Crystal  Symmetry  System  Method  Remark  Result
β-Si₃N₄  -  silicon-site vacancy, total magnetization (μB): 1 for q = -3, 0 for q = -4  HISS  an unsure charge correction; such values missed their lab check  lattice relaxation energy in charge state -3, starting from the relaxed structure of charge state -4 0.90 eV; Huang–Rhys S of the final charge state -3 after a vertical transition at the geometry of charge state -4 13; energy of the effective phonon mode at charge -3, 1D configuration coordinate for the -3/-4 transition 64 meV; lattice relaxation energy in charge state -4, starting from the relaxed structure of charge state -3 0.97 eV; Huang–Rhys S of the final charge state -4 after a vertical transition at the geometry of charge state -3 13; energy of the effective phonon mode at charge -4, 1D configuration coordinate for the -3/-4 transition 69 meV
monoclinic HfO₂  -  sodium substituting for hafnium, net magnetization 1 μB (q = 0), 0 μB (q = -1), metastable geometry for q = -1  DFT (r2SCAN)  such values missed their lab check  lattice relaxation energy in charge state -1, starting from the relaxed structure of charge state 0 1.58 eV
α-quartz SiO₂  -  carbon substituting for oxygen, total magnetization (μB): 0 for q = +2, 1 for q = +1  hybrid DFT (HSE06)  one charge is never the lowest (negative U); such values missed their lab check  lattice relaxation energy in charge state +2, starting from the relaxed structure of charge state +1 1.53 eV; Huang–Rhys S of the final charge state +2 after a vertical transition at the geometry of charge state +1 23; energy of the effective phonon mode at charge +2, 1D configuration coordinate for the +2/+1 transition 59 meV; lattice relaxation energy in charge state +1, starting from the relaxed structure of charge state +2 1.56 eV; Huang–Rhys S of the final charge state +1 after a vertical transition at the geometry of charge state +2 23; energy of the effective phonon mode at charge +1, 1D configuration coordinate for the +2/+1 transition 61 meV
4H-SiC  -  rhodium substituting for silicon, h configuration on the Si sublattice, M(q = -1) = 2 μ_B, M(q = -2) = 3 μ_B  HISS  such values missed their lab check  lattice relaxation energy in charge state -1, starting from the relaxed structure of charge state -2 0.35 eV; Huang–Rhys S of the final charge state -1 after a vertical transition at the geometry of charge state -2 4.3; energy of the effective phonon mode at charge -1, 1D configuration coordinate for the -1/-2 transition 73 meV; lattice relaxation energy in charge state -2, starting from the relaxed structure of charge state -1 0.36 eV; Huang–Rhys S of the final charge state -2 after a vertical transition at the geometry of charge state -1 4.4; energy of the effective phonon mode at charge -2, 1D configuration coordinate for the -1/-2 transition 74 meV
diamond cubic Si  -  defect pair of selenium on a lattice site and selenium on a lattice site, total magnetization (μB): 1 for q = +1, 0 for q = 0  DFT (r2SCAN)  depends on the cell's size; such values missed their lab check  lattice relaxation energy in charge state +1, starting from the relaxed structure of charge state 0 0.01 eV; Huang–Rhys S of the final charge state +1 after a vertical transition at the geometry of charge state 0 0.56; energy of the effective phonon mode at charge +1, 1D configuration coordinate for the +1/0 transition 24 meV; lattice relaxation energy in charge state 0, starting from the relaxed structure of charge state +1 0.01 eV; Huang–Rhys S of the final charge state 0 after a vertical transition at the geometry of charge state +1 0.54; energy of the effective phonon mode at charge 0, 1D configuration coordinate for the +1/0 transition 23 meV
wurtzite GaN  P63mc  interstitial Mo, net spin 3 μB at charge +3 and 2 μB at charge +2  DFT (r2SCAN)  such values missed their lab check  lattice relaxation energy in charge state +3, starting from the relaxed structure of charge state +2 0.74 eV; Huang–Rhys S of the final charge state +3 after a vertical transition at the geometry of charge state +2 22; energy of the effective phonon mode at charge +3, 1D configuration coordinate for the +3/+2 transition 30 meV; lattice relaxation energy in charge state +2, starting from the relaxed structure of charge state +3 0.70 eV; Huang–Rhys S of the final charge state +2 after a vertical transition at the geometry of charge state +3 21; energy of the effective phonon mode at charge +2, 1D configuration coordinate for the +3/+2 transition 29 meV
alpha-Al₂O₃  -  interstitial cobalt, total magnetization (μB): 2 for q = +1, 1 for q = 0  hybrid DFT (HSE06)  one charge is never the lowest (negative U); such values missed their lab check  lattice relaxation energy in charge state +1, starting from the relaxed structure of charge state 0 2.62 eV; Huang–Rhys S of the final charge state +1 after a vertical transition at the geometry of charge state 0 70; energy of the effective phonon mode at charge +1, 1D configuration coordinate for the +1/0 transition 34 meV; energy of the effective phonon mode at charge 0, 1D configuration coordinate for the +1/0 transition 29 meV; PL band width W(0 K) for hole capture by the 0 state 0.72 eV
InGaZnO₄  #10  cobalt substituting for gallium, ordered cations, spin moment of 4 μB in the 0 charge state and 3 μB in the -1 charge state  HISS  such values missed their lab check  lattice relaxation energy in charge state 0, starting from the relaxed structure of charge state -1 1.17 eV; Huang–Rhys S of the final charge state 0 after a vertical transition at the geometry of charge state -1 27; energy of the effective phonon mode at charge 0, 1D configuration coordinate for the 0/-1 transition 39 meV; lattice relaxation energy in charge state -1, starting from the relaxed structure of charge state 0 1.16 eV; Huang–Rhys S of the final charge state -1 after a vertical transition at the geometry of charge state 0 29; energy of the effective phonon mode at charge -1, 1D configuration coordinate for the 0/-1 transition 36 meV